Task: estimate the r2SCAN+rVV10 result for cubic zinc-blende AlN with 25% of the cations substituted by Gd (stress-free, Al₃₆Gd₁₂N₄₈ SQS supercell, one configuration).
Answer: mean Bader charge on Al atoms 2.48 e, mean Bader charge on Gd atoms 1.83 e and mean Bader charge on N atoms -2.32 e

Q: What does PBEsol on r2SCAN geometries give for substitutional Ta on the W site in amorphous W₄N (sample mean, one value per site) (remark: not checked against measurements; a learned potential made the glass)?
A: The E_f of the substitutional defect relative to bulk Ta and bulk W is -0.39 eV.

Q: What does CCSD(T)//ωB97X-D3(BJ) give for the reaction FeS(g) → Fe(g) + S(g) (remark: not checked against measurements)?
A: The bond dissociation energy (BDE) at 0 K is 3.05 eV.

Q: What does r2SCAN give for an O atom (bonded to 1 In, 2 Ga and 1 Zn at 1.86 to 2.27 Å) in amorphous InGaZnO4 (defect-free, quenched sample 6) (remark: such values missed their lab check; a learned potential made the glass)?
A: The ¹⁷O quadrupole coupling constant (C_Q) is -2.36 MHz and the quadrupolar asymmetry parameter ηQ is 0.10.

Q: What does r2SCAN+rVV10 with HSE06 band edges give for a F atom occupying a N lattice site in hexagonal BN (remark: an unsure finite-size correction; such peaks were too low in GaN)?
A: The emission peak energy for radiative electron capture in charge state +2 is 1.97 eV.

Task: estimate the HSE06-D3(BJ)//r2SCAN+rVV10 result for the reaction Ga(acnac)* + F* + Hacnac(g) → Ga(acnac)2* + HF(g) (acnac = 4-iminopent-2-en-2-olate) at a top Ga atom (originally bonded to 3 F and 2 O) on F-terminated β-Ga₂O₃(010) (11.6 F/nm²) (1.37 nm² slab cell) (remark: not checked against measurements; a state may be metastable; the surface is metastable, as it has a lower form).
Answer: energy of reaction for ligand uptake -0.38 eV

Q: What does r2SCAN give for N-doped 4H-SiC (P6₃mc, 1.0×10²¹ cm⁻³, 2.08% of Si sites substituted) (ordered neutral h-site dopants, 4 C neighbors, undoped-host lattice (r2SCAN), site sym. 3m, w/o SOC) (remark: not checked against measurements; another form is close in energy, and other methods may prefer it)?
A: The computed mean energy of the second-lowest minority-spin impurity band in the gap (above the valence band edge) is 2.23 eV, the computed bottom of the second-lowest minority-spin impurity band in the gap (above the valence band edge) is 2.19 eV, the computed top of the second-lowest minority-spin impurity band in the gap (above the valence band edge) is 2.28 eV, the filling of the second-lowest minority-spin impurity band in the gap is 0.0 %, the share on N of the second-lowest minority-spin impurity band in the gap is 28 % and the neighbor-atom character around N of the second-lowest in-gap impurity band in the minority-spin channel is 32 %.

Task: estimate the r2SCAN on HSE06 geometries result for Cu on Si's site in α-quartz SiO2 in P3221 (charge +1, spin 2, about C2 symmetry, nucleus: Si with 4 O at 1.59 to 1.69 Å, 3.36 Å from the atom with the most spin, mean of 2 alike) (remark: a lower, rearranged state exists; the isotropic part lacks core polarization).
Answer: Fermi-contact hyperfine coupling a for silicon-29 8.98 MHz and A_dip(²⁹Si) (A∥ = A_iso + 2A_dip) -0.30 MHz

Task: estimate the PBEsol result for Pb on Si's site in 4H-SiC in P63mc (4H polytype, hexagonal (h) Si site, neutral) (remark: from a small supercell, whose images affect the defect strongly).
Answer: on-site spring constant k_min of lead in the most compliant direction 22.2 eV/Å², middle eigenvalue of the on-site force-constant matrix of Pb 22.8 eV/Å² and on-site spring constant k_max of lead in the direction of greatest stiffness 22.8 eV/Å²

Q: What does r2SCAN give for F bound to the Au vacancy in intermetallic AuAl₂ in Fm3̄m (F coordinated by 2 Al)?
A: The ħω_min of the three F normal modes (frozen host) is 18 meV, the energy quantum of the second-highest of the three localised fluorine vibrations with the host held fixed is 40 meV and the vibrational quantum hν of F in a rigid host (stiffest of three modes) is 46 meV.

Q: What does rev-vdW-DF2 give for the reaction NH2* → NH* + H* on Si-terminated C49-TiSi2(021) (axes a < c < b) (remark: not checked against measurements)?
A: The ΔrE for separately adsorbed species is 0.10 eV.

Task: estimate the r2SCAN with semicore states result for the 96 O atoms in amorphous 3:1:2 indium-gallium-zinc oxide (no defects, quench #7) (remark: such values missed their lab check; a learned potential made the glass).
Answer: average magnitude of the ¹⁷O quadrupole coupling constant C_Q over all O atoms 3.06 MHz, average magnitude of C_Q(¹⁷O) for the 29 O atoms bonded to 3 metals 4.25 MHz and average magnitude of C_Q(¹⁷O) for the 67 O atoms bonded to 4 metals 2.55 MHz